Calculations on Ce3OsSi (115) [Fmmm] with r²SCAN yield a surface energy per unit area of 1.05 J m⁻².
Calculations on a (001) slab of wulfenite (PbMoO4) with r²SCAN yield a surface energy per unit area of 0.32 J m⁻².
Calculations on Ti5Co (113) [Cmcm] (treated as non-magnetic) with r²SCAN yield a surface energy per unit area of 2.09 J m⁻².
With r2SCAN+U, we obtain for alpha-MnO2 (110) a surface energy per unit area of 0.96 J m⁻².
With r²SCAN, we obtain for PrCuGe2 (110) [Cmcm] a surface energy per unit area of 1.07 J m⁻².
Calculations on Ni3O4 (201) [Cmmm] with r2SCAN+U yield a surface energy per unit area of 1.23 J m⁻².
With r²SCAN, we obtain for Au3InBi2 (010) [Cmcm] a surface energy per unit area of 0.55 J m⁻².
Calculations on the (10-11) surface of Zr3TiFe8 [R3m] with r²SCAN yield a surface energy per unit area of 2.42 J m⁻².
With r2SCAN+rVV10, we obtain for CuGa2AsS2 (116) [I-4m2] a surface energy per unit area of 0.69 J m⁻².
With r²SCAN, we obtain for Li8PtO6 (0001) [R-3] a surface energy per unit area of 0.54 J m⁻².
Calculations on the (100) surface of Ti3InN [Pm-3m] with r²SCAN yield a surface energy per unit area of 1.77 J m⁻².
Calculations on the (10-10) surface of YCo3Ni2 [P6/mmm] with r²SCAN yield a surface energy per unit area of 1.96 J m⁻².
Calculations on CePd2GaSi (112) [P4/nmm] with r²SCAN yield a surface energy per unit area of 1.20 J m⁻².
Calculations on MgCrVO4 (001) [Imma] with r²SCAN (remark: may be polar) yield a surface energy per unit area of 1.66 J m⁻².
With r²SCAN, we obtain for K2Se3 (221) [Cmc21] a surface energy per unit area of 0.22 J m⁻².
Calculations on Nb4CoSi (332) [P4/mcc] (treated as non-magnetic) with r²SCAN yield a surface energy per unit area of 2.63 J m⁻².
With r²SCAN, we obtain for MoMnP (112) [Pnma] a surface energy per unit area of 1.58 J m⁻².
Calculations on Ta3Nb2B6 (111) [Amm2] with r²SCAN yield a surface energy per unit area of 3.07 J m⁻².
Calculations on Ti5NbC6 (10-1) [C2/m] with r²SCAN yield a surface energy per unit area of 1.68 J m⁻².
With r²SCAN, we obtain for Ni3Rh13 (111) [Amm2] a surface energy per unit area of 2.14 J m⁻².
With r²SCAN, we obtain for the (111) surface of MgCrO4 [Cmcm] (no spin) a surface energy per unit area of 0.68 J m⁻².
With r²SCAN, we obtain for FeGa (11-20) [R-3m] a surface energy per unit area of 1.38 J m⁻².
Calculations on HfTi3O8 (010) [P2/c] with r2SCAN+U yield a surface energy per unit area of 1.21 J m⁻².
With r²SCAN, we obtain for spinel MgAl2S4 (110) (remark: may be polar) a surface energy per unit area of 0.79 J m⁻².
Calculations on the (11-20) surface of LaP3O9·3H2O [P-6] with r2SCAN+rVV10 yield a surface energy per unit area of 0.62 J m⁻².
With r²SCAN, we obtain for the (10-11) surface of hexagonal antiperovskite Ba3SbN [P63/mmc] (remark: may be polar) a surface energy per unit area of 0.52 J m⁻².
Calculations on the (111) surface of Cr3Si [Pm-3n] (no spin) with GGA-PBEsol yield a surface energy per unit area of 3.59 J m⁻².
With r2SCAN+U, we obtain for the (10-13) surface of NiAsO3 [P-31m] a surface energy per unit area of 0.93 J m⁻².
Calculations on Zn2Sn2SbP3 (100) [C2] with r2SCAN+rVV10 yield a surface energy per unit area of 0.82 J m⁻².
Calculations on the (112) surface of ZnCl2 [I-42d] with r²SCAN yield a surface energy per unit area of 0.29 J m⁻².
With r²SCAN, we obtain for LaPt2GaSi (102) [P4/nmm] a surface energy per unit area of 1.32 J m⁻².
With r²SCAN, we obtain for the (105) surface of Mn5CuGa4 [P4/mmm] a surface energy per unit area of 1.21 J m⁻².